Within PBEsol, Al2In2SSe5 (space group C2, monoclinic) is found to have an enthalpy of mixing ΔH_mix from the R32 end members InAlS3 and InAlSe3 of 2.029 meV per atom.